First-principles data

F6FeFr2Rb in Fm-3m, #225; r2SCAN with spin–orbit coupling; orbital moments (spins along a, Fe) 0.010 μB